{"formula": "bare TiN(100)", "case": "MoCl5 adsorbed on a full inhibitor layer of 1-octanethiol (bound by OctSH → C8H17S* + ½ H2; 5.6 per nm²), less one molecule per cell,, 1.78 nm² cell, gas at 10 Pa", "xc": "transition-state theory on rev-vdW-DF2//r2SCAN+rVV10", "remark": "not checked against measurements; the adsorbed precursor is ionized, so this holds only at about one per cell; the reference layer relaxed to a lower form; with estimated vibrations", "log10 of the equilibrium fractional coverage by the intact molecule, ignoring reactions (400 °C)": -6.9}
{"formula": "methylated amorphous SiO2 (a model of SiOCH), with 2.8 Si-CH3 and 1.4 OH per nm²", "case": "H2 adsorbed on a full inhibitor layer of butanoic acid (bound by nPrCOOH + OH* → C4H7O2* + H2O; 0.7 per nm²), 1.45 nm² cell, gas at 10 Pa", "xc": "transition-state theory on r2SCAN+rVV10", "remark": "this method missed its lab check on layers' densities and losses; one patch of a glass that a learned potential made; the slab may have a lower form", "log10 of the equilibrium fractional coverage by the intact molecule, ignoring reactions (250 °C)": -7.0}
{"formula": "a-HfO2 (F coverage: 6.7 nm⁻²)", "case": "bis(cyclopentadienyl)ruthenium adsorbed, 1.19 nm² cell, gas at 10 Pa", "xc": "transition-state theory on r2SCAN+rVV10", "remark": "not checked against measurements; one patch of a glass that a learned potential made; the slab has a lower form", "log10 of the equilibrium fractional coverage by the intact molecule, ignoring reactions (250 °C)": -2.9}
{"formula": "bare W(110) surface", "case": "MoCl5 adsorbed on a full inhibitor layer of CF3C2H4SH (bound by CF3C2H4SH → C3H4SF3* + ½ H2; 6.1 per nm²), less one molecule per cell,, 1.48 nm² cell, gas at 10 Pa", "xc": "transition-state theory on r2SCAN+rVV10", "remark": "not checked against measurements; it binds more strongly between the inhibitors; the reference layer relaxed to a lower form; with estimated vibrations", "log10 of the equilibrium fractional coverage by the intact molecule, ignoring reactions (400 °C)": -9.6}